{"formula": "Si(001)-2x1:H", "case": "reaction BCl3(g) + H* → BCl2* + HCl(g) (exchange with a surface group; the two bonds swap partners) at a surface Ge atom next to Si, surface cell area 2.36 nm²", "xc": "transition-state theory on ωB97M-V//r²SCAN+rVV10 with a CCSD(T) cluster correction", "remark": "not checked against measurements", "log10 of the reaction rate per free site in s⁻¹ from the gas at 1 Torr and 400 °C": -7.7, "log10 of the reaction rate per free site in s⁻¹ from the gas at 1 Torr and 600 °C": -5.3, "log10 of the reaction rate per free site in s⁻¹ from the gas at 1 Torr and 800 °C": -3.8, "log10 of the reaction rate per free site in s⁻¹ from the gas at 1 Torr and 1000 °C": -2.7, "log10 of the rate constant in s⁻¹ from the adsorbed state at 400 °C": 0.7, "log10 of the rate constant in s⁻¹ from the adsorbed state at 600 °C": 3.4}
{"formula": "amorphous SiO2 with 4.1 OH per nm²", "case": "etch step (*O)3SiF + PF5(g) → (*O)2SiF2 + *OPF4 (PF5 breaking the Si-O back bond), at the Si that starts bonded to F at 1.56, O at 1.61, O at 1.62 and O at 1.63 Å, whose 1.61 Å bond breaks, 1.45 nm² cell", "xc": "transition-state theory on r²SCAN+rVV10", "remark": "this method missed its lab check on barriers; one patch of a glass that a learned potential made; one site of one small amorphous model; the surface is metastable, as it has a lower form", "log10 of the reaction rate per free site in s⁻¹ from the gas phase at 1 Torr and 250 °C": -5.8, "log10 of the reaction rate per free site in s⁻¹ from the gas phase at 1 Torr and 600 °C": -3.5, "log10 of the rate constant in s⁻¹ for reaction from the adsorbed state at 25 °C": -9.9, "log10 of the rate constant in s⁻¹ for reaction from the adsorbed state at 250 °C": -1.2, "log10 of the rate constant in s⁻¹ for reaction from the adsorbed state at 600 °C": 3.4}
{"formula": "H-terminated Si(100)-(2×1) (one H per dimer atom)", "case": "etch step (*Si)2(*SiH)SiF + HF(g) → (*Si)2SiF2 + *SiH2 (HF breaking the Si-Si dimer bond; doped with As; As in place of a subsurface Si, two bonds from the site), 1.18 nm² supercell", "xc": "transition-state theory on rev-vdW-DF2//r²SCAN+rVV10", "remark": "r2SCAN+rVV10 missed its lab check on barriers; a state is metallic, and so sensitive to the k-mesh; for very heavy doping, and the dopant's effect is uncertain by about 0.1 eV", "log10 of the reaction rate per free site in s⁻¹ from the gas phase at 1 Torr and 25 °C": -14.2, "log10 of the reaction rate per free site in s⁻¹ from the gas phase at 1 Torr and 250 °C": -6.8, "log10 of the reaction rate per free site in s⁻¹ from the gas phase at 1 Torr and 600 °C": -2.7, "log10 of the rate constant in s⁻¹ for reaction from the adsorbed state at 25 °C": -10.2, "log10 of the rate constant in s⁻¹ for reaction from the adsorbed state at 250 °C": -0.6, "log10 of the rate constant in s⁻¹ for reaction from the adsorbed state at 600 °C": 4.6}